## CdLiRbSe₂ (space group I4̄m2)
PET-MAD-S 1.6+D3(BJ) (machine-learned potential) results
lowest optical phonon at the zone centre (negative if imaginary): 56.99 cm⁻¹

## Ag₂BeGeS₄ (space group I4̄2m)
hybrid DFT (HSE06) results
lowest optical phonon at the zone centre (negative if imaginary): 53.91 cm⁻¹

## Pd3Ni3Ge2Si (space group P-62m)
MACE-MPA-0 (machine-learned potential) results
lowest optical phonon at the zone centre (negative if imaginary): 95.10 cm⁻¹

## AuScO₂ (space group R3̄m)
DFT (LDA) results
lowest optical phonon at the zone centre (negative if imaginary): 114.0 cm⁻¹